Within LDA (VWN), Pd3AlGa2O6 in C2/m is found to have a density of states within about 0.4 eV of the Fermi level of 0.184 states/eV per atom.

CaCdCu4O6 in Pmm2, orthorhombic ((100)-plane biaxial strain: +3%, cell clamped out of plane) was studied in r2SCAN+SOC, where its density of states within about 0.4 eV of the Fermi level equals 0.297 states/eV per atom, its energy relative to the unstrained cell equals 10.07 meV/atom and its mean in-plane stress, positive in tension equals 4.356 GPa.

Au4In7Pd in P-43m, cubic was studied in MS-PBEl, where its density of states within about 0.4 eV of the Fermi level equals 0.403 states/eV per atom.

Ag6TeS6 in R-3m was studied in DFT (PBEsol), where its density of states within about 0.4 eV of the Fermi level equals 0.379 states/eV per atom, its shear modulus (Hill average) equals 14.02 GPa, its Young's modulus (Hill average) equals 39.48 GPa, its Poisson's ratio (Hill average) equals 0.408, its longitudinal speed of sound in a polycrystal equals 3.842 km/s and its transverse speed of sound in a polycrystal equals 1.515 km/s.